At the PET-MAD-S 1.6 (machine-learned potential) level, sinoite (disilicon dinitride oxide) (under biaxial strain of +1.6% in the (100) plane, other dimensions fixed) shows a ΔE vs. the undeformed cell of 6.029 meV/atom and an avg. in-plane stress (+ = tension) of 5.163 GPa.

At the r²SCAN level, Sc<sub>2</sub>GeTe [No. 160] shows a formation energy from the elements of -1.13 eV atom⁻¹.